First-principles data

Task: estimate the HSE06@PBE result for HfSiO4(110) surface [I41/amd] (7.0 Å thick).
Answer: calculated bandgap energy 6.1 eV
In the lab, bulk HfSiO4 (amorphous) shows a band gap of 6.0 eV.

Q: What does PBE+D3 give for the gallium aluminum antimonide GaAl2Sb3 [P3m1]?
A: The calculated minimum direct band gap is 0.387 eV.